Simulation summary

| Compound | Space group | Case | Method | Result |
|---|---|---|---|---|
| GeNiSi | F-43m | +1% biaxial strain in the (001) plane | DFT-PBE | cell volume per atom 14.9 Å^3/atom |
| ordered Ge0.25Si0.75O2 | Immm | +2.25% shear strain between [010] and [100] | DFT-PBEsol | lowest zone-centre optic mode frequency (negative when imaginary) 198.1 cm^-1 |